Computed values

| compound | space group | method | remark | energy of mixing ΔE_mix (reference states: Ag2CdSiS4 and Au2CdSiS4, both in space group I-42m) [meV/atom] |
|---|---|---|---|---|
| AgAuCdSiS4 | I-4 | PET-OMat-S (machine-learned potential) | doubtful: the cell and its end members may not have kept one structure | -0.571 |